Task: estimate the PET-OMat-S (machine-learned potential) result for Cd4Te3S (Pm-3m) (remark: doubtful: the cell and its end members may not have kept one structure).
Answer: CdTe–CdS mixing energy (Fm-3m endmembers as reference) 61.52 meV per atom